Simulation summary

1. TiSn7O16 [Immm], holes: r2SCAN + SOC thermopower at 900 K for a doping level of 1e+18 cm⁻³ 694 uV/K, thermopower at 900 K for a doping level of 1e+19 cm⁻³ 496 uV/K, thermopower at 900 K for a doping level of 1e+20 cm⁻³ 300 uV/K, thermopower at 900 K for a doping level of 1e+21 cm⁻³ 118 uV/K
2. Mg₂CaAs₂ [#164], conduction-band electrons: HSE06 + SOC thermopower at 900 K for a doping level of 1e+18 cm⁻³ -679 uV/K, thermopower at 900 K for a doping level of 1e+19 cm⁻³ -481 uV/K, thermopower at 900 K for a doping level of 1e+20 cm⁻³ -284 uV/K, thermopower at 900 K for a doping level of 1e+21 cm⁻³ -105 uV/K
3. PbRb₂Cl₆ [#225], conduction-band electrons: HSE06 + SOC thermopower at 900 K for a doping level of 1e+18 cm⁻³ -525 uV/K, thermopower at 900 K for a doping level of 1e+19 cm⁻³ -329 uV/K, thermopower at 900 K for a doping level of 1e+20 cm⁻³ -150 uV/K
4. alpha-TiNBr, conduction-band electrons: r2SCAN + SOC (remark: The undoped crystal's own electrons and holes change the coefficient by 10 μV/K or more up to 10¹⁸ per cm³ at 900 K, and the second set's often at heavier doping and lower temperature too. Those values hang on the gap, and on giving electrons and holes the same relaxation time. r2SCAN usually makes a gap too narrow. HSE06 gives these bands a gap of 1.61 eV) thermopower at 900 K for a doping level of 1e+18 cm⁻³ -428 uV/K, thermopower at 900 K for a doping level of 1e+19 cm⁻³ -375 uV/K, thermopower at 900 K for a doping level of 1e+20 cm⁻³ -182 uV/K, thermopower at 900 K for a doping level of 1e+21 cm⁻³ -39 uV/K
5. TaInBa₄O₈ [#65], conduction-band electrons: HSE06 + SOC thermopower at 900 K for a doping level of 1e+18 cm⁻³ -650 uV/K, thermopower at 900 K for a doping level of 1e+19 cm⁻³ -453 uV/K, thermopower at 900 K for a doping level of 1e+20 cm⁻³ -265 uV/K, thermopower at 900 K for a doping level of 1e+21 cm⁻³ -110 uV/K
6. Li₂KAs [#59], conduction-band electrons: r2SCAN + SOC thermopower at 900 K for a doping level of 1e+18 cm⁻³ -481 uV/K, thermopower at 900 K for a doping level of 1e+19 cm⁻³ -287 uV/K, thermopower at 900 K for a doping level of 1e+20 cm⁻³ -122 uV/K
7. AuAsSe [#29], hole-type charge carriers: r2SCAN + SOC (remark: The undoped crystal's own electrons and holes change the coefficient by 10 μV/K or more up to 10¹⁹ per cm³ at 600 K and up to 10¹⁹ at 900 K, and the second set's often at heavier doping and lower temperature too. Those values, of which some even have their sign reversed, hang on the gap, and on giving electrons and holes the same relaxation time. r2SCAN usually makes a gap too narrow. HSE06 gives these bands a gap of 0.71 eV) thermopower at 900 K for a doping level of 1e+18 cm⁻³ -8 uV/K, thermopower at 900 K for a doping level of 1e+19 cm⁻³ 181 uV/K, thermopower at 900 K for a doping level of 1e+20 cm⁻³ 282 uV/K, thermopower at 900 K for a doping level of 1e+21 cm⁻³ 110 uV/K
8. InCdAgS₃ [#8], conduction-band electrons: r2SCAN + SOC (remark: The undoped crystal's own electrons and holes change the coefficient by 10 μV/K or more up to 10¹⁸ per cm³ at 900 K, and the second set's often at heavier doping and lower temperature too. Those values hang on the gap, and on giving electrons and holes the same relaxation time. r2SCAN usually makes a gap too narrow. HSE06 gives these bands a gap of 1.25 eV) thermopower at 900 K for a doping level of 1e+18 cm⁻³ -270 uV/K, thermopower at 900 K for a doping level of 1e+19 cm⁻³ -207 uV/K, thermopower at 900 K for a doping level of 1e+20 cm⁻³ -79 uV/K
9. Cd2ZnO3 [Imm2], holes: HSE06 + SOC thermopower at 900 K for a doping level of 1e+18 cm⁻³ 798 uV/K, thermopower at 900 K for a doping level of 1e+19 cm⁻³ 611 uV/K, thermopower at 900 K for a doping level of 1e+20 cm⁻³ 414 uV/K, thermopower at 900 K for a doping level of 1e+21 cm⁻³ 222 uV/K
10. As₂TeSe₂ [#12], hole-type charge carriers: HSE06 + SOC thermopower at 900 K for a doping level of 1e+18 cm⁻³ 281 uV/K, thermopower at 900 K for a doping level of 1e+19 cm⁻³ 497 uV/K, thermopower at 900 K for a doping level of 1e+20 cm⁻³ 311 uV/K, thermopower at 900 K for a doping level of 1e+21 cm⁻³ 143 uV/K
11. In₄CdAs₄S [#160], conduction-band electrons: HSE06 + SOC thermopower at 900 K for a doping level of 1e+18 cm⁻³ -218 uV/K, thermopower at 900 K for a doping level of 1e+19 cm⁻³ -116 uV/K
12. cubic K₂SiF₆, hole-type charge carriers: r2SCAN + SOC (remark: The holes are so heavy that they may hop rather than move in bands, which the calculation assumes) thermopower at 900 K for a doping level of 1e+18 cm⁻³ 911 uV/K, thermopower at 900 K for a doping level of 1e+19 cm⁻³ 713 uV/K, thermopower at 900 K for a doping level of 1e+20 cm⁻³ 514 uV/K, thermopower at 900 K for a doping level of 1e+21 cm⁻³ 315 uV/K
13. MoS₂ [#187], hole-type charge carriers: HSE06 + SOC thermopower at 900 K for a doping level of 1e+18 cm⁻³ 645 uV/K, thermopower at 900 K for a doping level of 1e+19 cm⁻³ 447 uV/K, thermopower at 900 K for a doping level of 1e+20 cm⁻³ 257 uV/K, thermopower at 900 K for a doping level of 1e+21 cm⁻³ 118 uV/K
14. AgCaP₃O₉ [#2], conduction-band electrons: r2SCAN + SOC thermopower at 900 K for a doping level of 1e+18 cm⁻³ -575 uV/K, thermopower at 900 K for a doping level of 1e+19 cm⁻³ -378 uV/K, thermopower at 900 K for a doping level of 1e+20 cm⁻³ -190 uV/K, thermopower at 900 K for a doping level of 1e+21 cm⁻³ -48 uV/K
15. Cd₂SrSb₂ [#164], hole-type charge carriers: HSE06 + SOC thermopower at 900 K for a doping level of 1e+18 cm⁻³ -52 uV/K, thermopower at 900 K for a doping level of 1e+19 cm⁻³ 268 uV/K, thermopower at 900 K for a doping level of 1e+20 cm⁻³ 168 uV/K
16. Zn₂Si₂AsP₃ [#5], conduction-band electrons: HSE06 + SOC thermopower at 900 K for a doping level of 1e+18 cm⁻³ -630 uV/K, thermopower at 900 K for a doping level of 1e+19 cm⁻³ -433 uV/K, thermopower at 900 K for a doping level of 1e+20 cm⁻³ -242 uV/K, thermopower at 900 K for a doping level of 1e+21 cm⁻³ -97 uV/K
17. MoP₂ [#36], conduction-band electrons: r2SCAN + SOC (remark: The undoped crystal's own electrons and holes change the coefficient by 10 μV/K or more up to 10²¹ per cm³ at 300 K, up to 10²¹ at 600 K and up to 10²¹ at 900 K, and the second set's often at heavier doping and lower temperature too. Those values, of which some even have their sign reversed, hang on the overlap, and on giving electrons and holes the same relaxation time. r2SCAN can close a real gap. HSE06 gives these bands no gap) thermopower at 900 K for a doping level of 1e+18 cm⁻³ -4 uV/K, thermopower at 900 K for a doping level of 1e+19 cm⁻³ -4 uV/K, thermopower at 900 K for a doping level of 1e+20 cm⁻³ -4 uV/K, thermopower at 900 K for a doping level of 1e+21 cm⁻³ -12 uV/K
18. Ag₂SrGeSe₂S₂ [#5], hole-type charge carriers: r2SCAN + SOC (remark: The undoped crystal's own electrons and holes change the coefficient by 10 μV/K or more up to 10¹⁸ per cm³ at 900 K, and the second set's often at heavier doping and lower temperature too. Those values hang on the gap, and on giving electrons and holes the same relaxation time. r2SCAN usually makes a gap too narrow. HSE06 gives these bands a gap of 1.09 eV) thermopower at 900 K for a doping level of 1e+18 cm⁻³ 185 uV/K, thermopower at 900 K for a doping level of 1e+19 cm⁻³ 328 uV/K, thermopower at 900 K for a doping level of 1e+20 cm⁻³ 158 uV/K
19. Ta₂SnO₆ [#12], hole-type charge carriers: r2SCAN + SOC thermopower at 900 K for a doping level of 1e+18 cm⁻³ 781 uV/K, thermopower at 900 K for a doping level of 1e+19 cm⁻³ 583 uV/K, thermopower at 900 K for a doping level of 1e+20 cm⁻³ 385 uV/K, thermopower at 900 K for a doping level of 1e+21 cm⁻³ 189 uV/K
20. CuCsO [#63], conduction-band electrons: r2SCAN + SOC (remark: The undoped crystal's own electrons and holes change the coefficient by 10 μV/K or more up to 10¹⁸ per cm³ at 900 K, and the second set's often at heavier doping and lower temperature too. Those values hang on the gap, and on giving electrons and holes the same relaxation time. r2SCAN usually makes a gap too narrow. HSE06 gives these bands a gap of 2.20 eV) thermopower at 900 K for a doping level of 1e+18 cm⁻³ -663 uV/K, thermopower at 900 K for a doping level of 1e+19 cm⁻³ -485 uV/K, thermopower at 900 K for a doping level of 1e+20 cm⁻³ -290 uV/K, thermopower at 900 K for a doping level of 1e+21 cm⁻³ -113 uV/K
21. Zn₂CdTe₃ [#9], hole-type charge carriers: HSE06 + SOC thermopower at 900 K for a doping level of 1e+18 cm⁻³ 608 uV/K, thermopower at 900 K for a doping level of 1e+19 cm⁻³ 411 uV/K, thermopower at 900 K for a doping level of 1e+20 cm⁻³ 221 uV/K, thermopower at 900 K for a doping level of 1e+21 cm⁻³ 78 uV/K
22. GaInZnTeS₃ [#1], conduction-band electrons: HSE06 + SOC thermopower at 900 K for a doping level of 1e+18 cm⁻³ -461 uV/K, thermopower at 900 K for a doping level of 1e+19 cm⁻³ -269 uV/K, thermopower at 900 K for a doping level of 1e+20 cm⁻³ -126 uV/K
23. BiSr₂SbO₆ [#12], conduction-band electrons: r2SCAN + SOC thermopower at 900 K for a doping level of 1e+18 cm⁻³ -648 uV/K, thermopower at 900 K for a doping level of 1e+19 cm⁻³ -451 uV/K, thermopower at 900 K for a doping level of 1e+20 cm⁻³ -265 uV/K, thermopower at 900 K for a doping level of 1e+21 cm⁻³ -121 uV/K
24. Pb₃GeO₅ [#4], hole-type charge carriers: HSE06 + SOC thermopower at 900 K for a doping level of 1e+18 cm⁻³ 737 uV/K, thermopower at 900 K for a doping level of 1e+19 cm⁻³ 538 uV/K, thermopower at 900 K for a doping level of 1e+20 cm⁻³ 342 uV/K, thermopower at 900 K for a doping level of 1e+21 cm⁻³ 158 uV/K
25. WSe₂ [#187], hole-type charge carriers: HSE06 + SOC thermopower at 900 K for a doping level of 1e+18 cm⁻³ 654 uV/K, thermopower at 900 K for a doping level of 1e+19 cm⁻³ 457 uV/K, thermopower at 900 K for a doping level of 1e+20 cm⁻³ 261 uV/K, thermopower at 900 K for a doping level of 1e+21 cm⁻³ 92 uV/K
26. V₂Bi₄O₁₁ [#2], conduction-band electrons: HSE06 + SOC thermopower at 900 K for a doping level of 1e+18 cm⁻³ -720 uV/K, thermopower at 900 K for a doping level of 1e+19 cm⁻³ -522 uV/K, thermopower at 900 K for a doping level of 1e+20 cm⁻³ -325 uV/K, thermopower at 900 K for a doping level of 1e+21 cm⁻³ -134 uV/K
27. Bi₂O₃ [#186], conduction-band electrons: r2SCAN + SOC thermopower at 900 K for a doping level of 1e+18 cm⁻³ -632 uV/K, thermopower at 900 K for a doping level of 1e+19 cm⁻³ -436 uV/K, thermopower at 900 K for a doping level of 1e+20 cm⁻³ -251 uV/K, thermopower at 900 K for a doping level of 1e+21 cm⁻³ -103 uV/K
28. Li₂AlO₄B [#14], hole-type charge carriers: HSE06 + SOC (remark: The holes are so heavy that they may hop rather than move in bands, which the calculation assumes) thermopower at 900 K for a doping level of 1e+18 cm⁻³ 841 uV/K, thermopower at 900 K for a doping level of 1e+19 cm⁻³ 642 uV/K, thermopower at 900 K for a doping level of 1e+20 cm⁻³ 444 uV/K, thermopower at 900 K for a doping level of 1e+21 cm⁻³ 243 uV/K
29. Ca2OTe [P4/nmm], electrons: HSE06 + SOC thermopower at 900 K for a doping level of 1e+18 cm⁻³ -528 uV/K, thermopower at 900 K for a doping level of 1e+19 cm⁻³ -332 uV/K, thermopower at 900 K for a doping level of 1e+20 cm⁻³ -150 uV/K
30. Ta₂MgO₆ [#150], hole-type charge carriers: HSE06 + SOC thermopower at 900 K for a doping level of 1e+18 cm⁻³ 859 uV/K, thermopower at 900 K for a doping level of 1e+19 cm⁻³ 661 uV/K, thermopower at 900 K for a doping level of 1e+20 cm⁻³ 462 uV/K, thermopower at 900 K for a doping level of 1e+21 cm⁻³ 263 uV/K
31. Ni₂BaS₄ [#11], conduction-band electrons: HSE06 + SOC thermopower at 900 K for a doping level of 1e+18 cm⁻³ -700 uV/K, thermopower at 900 K for a doping level of 1e+19 cm⁻³ -502 uV/K, thermopower at 900 K for a doping level of 1e+20 cm⁻³ -306 uV/K, thermopower at 900 K for a doping level of 1e+21 cm⁻³ -125 uV/K
32. Ca₂SrAs₂ [#164], hole-type charge carriers: r2SCAN + SOC thermopower at 900 K for a doping level of 1e+18 cm⁻³ 735 uV/K, thermopower at 900 K for a doping level of 1e+19 cm⁻³ 537 uV/K, thermopower at 900 K for a doping level of 1e+20 cm⁻³ 344 uV/K, thermopower at 900 K for a doping level of 1e+21 cm⁻³ 178 uV/K